First-principles data

compound, space group, system, method, result, lab value
RhTi₂, I4/mmm, "Li substitutional on Rh, 1 in every 9 substituted", HSE06, substitutional energy 2.8 eV, -
FeRu₂Ta, Fm3̄m, -, r²SCAN, mean atomic volume 15 A^3/atom, -
GaSe2, P-1, "sheet, 2 layers", LDA, average electron effective mass 0.27 m_e, -
LiGaSi2O6, C2/c, "Ge substituting for Si, 1 in 8", HSE06, calculated largest Eg near the Fermi energy 6.245 eV; calculated energy separation between the highest filled and lowest empty states 6.245 eV, -
TaPt2, -, "(001) film, about 8 Å thick ({11-20} on the underlying hexagonal axes)", PBEsol+D3(BJ)-ATM, work function 4.3 eV, -
AgGa₂Pt₂, P4/mbm, -, HISS, calculated energy gap 0.0 eV, -
AlLiTe₂, I4̄2d, "(110)-oriented surface, 11.2 Å slab", TASK, calculated energy gap 3.2 eV, -
cassiterite (O₂Sn), -, "Se substitutional on Sn, 1 in every 8 substituted", r²SCAN, calculated largest Eg near the Fermi energy 2.060 eV; calculated energy separation between the highest filled and lowest empty states 2.060 eV, undoped O2Sn (P42/mnm): band gap = 3.6 eV (bulk)
CdLi₂Rb₂Se₄Zn, C222, -, PBEsol, ρ 4.523 g/cm3; average nearest-neighbor distance 2.736 Å; a-axis length 5.952 Å; lattice parameter b 14.07 Å; lattice parameter c 5.947 Å; mean separation ⟨d⟩ between zinc and its 4 closest neighbors 2.491 Å, -
HfS₃TeZr, P3̄m1, -, r2SCAN+D3(BJ), D(E) averaged from about 0.4 eV below to about 0.4 eV above EF 0.253 states/eV per atom, -
MoNZr, P4/nmm, "(100)-oriented surface, 6.4 Å slab", LDA, D(E) averaged from about 0.2 eV below to about 0.2 eV above EF 0.907 states/eV per atom, -
NiCu3Al6, P3m1, -, PBEsol, mean atomic volume 14 A^3/atom, -
HfZr₃, Pmm2, "neutral Zr vacancy (site 3 of 3), 32 atoms/cell", r²SCAN, D(E) averaged from about 0.4 eV below to about 0.4 eV above EF 0.945 states/eV per atom, -
rocksalt AgBr, Fm3̄m, "(110)-oriented surface, 14.0 Å slab", HSE06@PBE, ionisation energy 6.5 eV, AgBr (Fm-3m): ionisation energy = 6 eV (photoemission threshold)
Al₃As₃In₂P₂, Cm, "neutral Al vacancy (next to 2 As and 2 P), 30 atoms/cell", LDA, calculated largest Eg near the Fermi energy 0.914 eV; calculated energy separation between the highest filled and lowest empty states 0.000 eV, -
MnS₂, P3̄m1, "sheet, number of layers: 2", rVV10+SOC, magnetic moment per atom 1.0 μB/atom, -